Computed values

- BN(0001) (P63/mmc)/HfO2(001) (P42/nmc) stack: r2SCAN+rVV10 work of separation (WoS) 0.33 J m⁻², d_min (film–substrate) 2.77 Å, interface dipole barrier -0.08 eV
- P-3m1 CaMg2N2(0001) on Fm-3m CaF2(111): r2SCAN+rVV10 work of separation (WoS) 0.32 J m⁻², d_min (film–substrate) 2.17 Å, interface dipole barrier 1.04 eV
- Nb(110) (Im-3m)/SrTiN2(001) (P4/nmm) stack: r2SCAN+rVV10 (remark: this method failed a lab check: work of separation) work of separation (WoS) 1.66 J m⁻²
- Fd-3m Ti2C(111) on P-3m1 HfS2(0001): r2SCAN+rVV10 (remark: this method failed a lab check: work of separation) work of separation (WoS) 2.66 J m⁻²
- FeRh(110) (Pm-3m)/ThRh3(110) (Pm-3m) stack: r2SCAN+rVV10 work of separation (WoS) 4.44 J m⁻², d_min (film–substrate) 2.45 Å, work function difference (FeRh minus ThRh3) 0.71 eV
- Cu3Au(111) (Pm-3m)/MnPS3(001) (C2/m) stack: r2SCAN+rVV10 (remark: this method failed a lab check: work of separation) work of separation (WoS) 0.59 J m⁻²
- AlGa3N4(010) (Cm) [wurtzite (11-20)]/YOF(0001) (R-3m) stack: r2SCAN+rVV10 work of separation (WoS) 0.71 J m⁻², d_min (film–substrate) 1.75 Å, interface dipole barrier 1.14 eV
- CeO2(110) (fluorite type) covered by Al(111): r2SCAN+rVV10 (remark: this method failed its lab check) interfacial cleavage energy 1.76 J m⁻², Wad (capped at 2γ_metal) 1.76 J m⁻², contact angle 45 deg
- As(0001) (R-3m)/AlGaAs2(100) (P-4m2) [zincblende (110)] stack: r2SCAN+rVV10 (remark: this method failed a lab check: work of separation) work of separation (WoS) 0.36 J m⁻²
- SrAgP(10-10) (P63/mmc)/SiGe(110) (F-43m) stack: r2SCAN+rVV10 work of separation (WoS) 1.23 J m⁻², d_min (film–substrate) 2.25 Å, interface dipole barrier -1.44 eV
- V3Sb(100) (Pm-3n)/Cs2S3(010) (Cmc21) stack: r2SCAN+rVV10 (remark: this method failed a lab check: work of separation) work of separation (WoS) 1.15 J m⁻²
- Ga2O3(010) (β-gallia structure) covered by Pt(001): r2SCAN+rVV10 (remark: this method failed a lab check: a work of adhesion's change between two substrates) interfacial cleavage energy 1.86 J m⁻², Wad (capped at 2γ_metal) 1.86 J m⁻², contact angle 105 deg